Simulation summary

F adatom on Ag(110) | transition-state theory on RPBE with r²SCAN+rVV10's prefactor (remark: the same calculation in r2SCAN+rVV10 missed its lab check on barriers; only a scale, as the barrier is under 3 kT) | rate per path of hopping in the easiest direction (400 °C): 5e+11 s⁻¹
Ta/RuAl(110) (single adatom, bare surface) | transition-state theory on RPBE with rev-vdW-DF2's prefactor (remark: the same calculation in r2SCAN+rVV10 missed its lab check on barriers) | rate per path of hopping in the easiest direction (25 °C): 6.6e-15 s⁻¹ | rate per path of hopping in the easiest direction (100 °C): 1.5e-09 s⁻¹ | rate per path of hopping in the easiest direction (250 °C): 0.0018 s⁻¹ | rate per path of hopping in the easiest direction (400 °C): 4.3 s⁻¹
single W adatom on the Ru_0.75Ga_0.25 top layer of Ru(0001) | transition-state theory on PBEsol (remark: not checked against measurements; the added element's arrangement is assumed) | rate per path of hopping in the easiest direction (25 °C): 2.7e-12 s⁻¹ | rate per path of hopping in the easiest direction (100 °C): 1.8e-07 s⁻¹ | rate per path of hopping in the easiest direction (250 °C): 0.058 s⁻¹ | rate per path of hopping in the easiest direction (400 °C): 66 s⁻¹
a single In adatom on Ir(100) | transition-state theory on PBEsol with r²SCAN+rVV10's prefactor (remark: the same calculation in r2SCAN+rVV10 missed its lab check on barriers) | rate per path of hopping in the easiest direction (25 °C): 640 s⁻¹ | rate per path of hopping in the easiest direction (100 °C): 59000 s⁻¹ | rate per path of hopping in the easiest direction (250 °C): 1e+07 s⁻¹ | rate per path of hopping in the easiest direction (400 °C): 1.8e+08 s⁻¹
a single Au adatom on Cu(100) under 1.5% of biaxial compression | transition-state theory on RPBE with r²SCAN+rVV10's prefactor (remark: not checked against measurements) | rate per path of hopping in the easiest direction (25 °C): 72000 s⁻¹ | rate per path of hopping in the easiest direction (100 °C): 2.3e+06 s⁻¹ | rate per path of hopping in the easiest direction (250 °C): 1.1e+08 s⁻¹ | rate per path of hopping in the easiest direction (400 °C): 1e+09 s⁻¹
isolated Ru_ad on Co(0001) with a 1/4 ML I adlayer | transition-state theory on RPBE (remark: not checked against measurements; the search for paths was incomplete; the added element's arrangement is assumed) | rate per path of hopping in the easiest direction (25 °C): 1.1e+06 s⁻¹ | rate per path of hopping in the easiest direction (100 °C): 2.2e+07 s⁻¹ | rate per path of hopping in the easiest direction (250 °C): 6.6e+08 s⁻¹ | rate per path of hopping in the easiest direction (400 °C): 4.4e+09 s⁻¹
Pt/Mo(110) (single adatom, 3% biaxial compression) | transition-state theory on PBEsol with r²SCAN+rVV10's prefactor (remark: not checked against measurements) | rate per path of hopping in the easiest direction (25 °C): 100 s⁻¹ | rate per path of hopping in the easiest direction (100 °C): 11000 s⁻¹ | rate per path of hopping in the easiest direction (250 °C): 2.2e+06 s⁻¹ | rate per path of hopping in the easiest direction (400 °C): 4.1e+07 s⁻¹
one indium atom adsorbed on a 1T-phase HfS2 monolayer | transition-state theory on r²SCAN+rVV10 (remark: this method missed its lab check on barriers; may depend on the cell and k-mesh; only a scale, as the barrier is under 3 kT) | rate per path of hopping in the easiest direction (250 °C): 1.1e+11 s⁻¹ | rate per path of hopping in the easiest direction (400 °C): 1.8e+11 s⁻¹
single Cu adatom on the Ta_0.75Ge_0.25 top layer of Ta(110) | transition-state theory on RPBE with r²SCAN+rVV10's prefactor (remark: not checked against measurements; the adatom is metastable, as it's lower once it enters or rearranges the surface; the clean slab's structure differs between functionals; the added element's arrangement is assumed) | rate per path of hopping in the easiest direction (25 °C): 2.4e+06 s⁻¹ | rate per path of hopping in the easiest direction (100 °C): 4.3e+07 s⁻¹ | rate per path of hopping in the easiest direction (250 °C): 1.1e+09 s⁻¹ | rate per path of hopping in the easiest direction (400 °C): 6.8e+09 s⁻¹
one gallium atom adsorbed on a 1T-phase ZrS2 monolayer | transition-state theory on r²SCAN+rVV10 (remark: this method missed its lab check on barriers; may depend on the cell and k-mesh; only a scale, as the barrier is under 3 kT) | rate per path of hopping in the easiest direction (400 °C): 1.5e+11 s⁻¹
a single Si adatom on Au(111) | transition-state theory on RPBE with r²SCAN+rVV10's prefactor (remark: the same calculation in r2SCAN+rVV10 missed its lab check on barriers) | rate per path of hopping in the easiest direction (25 °C): 1.1e+10 s⁻¹ | rate per path of hopping in the easiest direction (100 °C): 3.7e+10 s⁻¹ | rate per path of hopping in the easiest direction (250 °C): 1.5e+11 s⁻¹
Ta/Ni(111) (single adatom, 1.5% biaxial compression) | transition-state theory on r²SCAN+rVV10 with RPBE's prefactor (remark: not checked against measurements) | rate per path of hopping in the easiest direction (25 °C): 3.9e+10 s⁻¹ | rate per path of hopping in the easiest direction (100 °C): 9e+10 s⁻¹
Au/Rh(111) (single adatom, 1.5% biaxial compression) | transition-state theory on r²SCAN+rVV10 with PBEsol's prefactor (remark: not checked against measurements; the slab's magnetism may be an artefact) | rate per path of hopping in the easiest direction (25 °C): 8.9e+09 s⁻¹ | rate per path of hopping in the easiest direction (100 °C): 2.4e+10 s⁻¹
Hf adatom on Al(111) | transition-state theory on r²SCAN+rVV10 (remark: this method missed its lab check on barriers; only a scale, as the barrier is under 3 kT) | rate per path of hopping in the easiest direction (250 °C): 9.9e+10 s⁻¹ | rate per path of hopping in the easiest direction (400 °C): 1.7e+11 s⁻¹
Ga/GaAs(110) (single adatom, bare surface) | transition-state theory on r²SCAN+rVV10 (remark: this method missed its lab check on barriers; only a scale, as the barrier is under 3 kT) | rate per path of hopping in the easiest direction (400 °C): 1.4e+11 s⁻¹
isolated Pd atom on the clean (10-10) surface of wurtzite-phase ZnO | transition-state theory on r²SCAN+rVV10 (remark: this method missed its lab check on barriers) | rate per path of hopping in the easiest direction (25 °C): 8.9e+06 s⁻¹ | rate per path of hopping in the easiest direction (100 °C): 1e+08 s⁻¹ | rate per path of hopping in the easiest direction (250 °C): 1.6e+09 s⁻¹ | rate per path of hopping in the easiest direction (400 °C): 7.6e+09 s⁻¹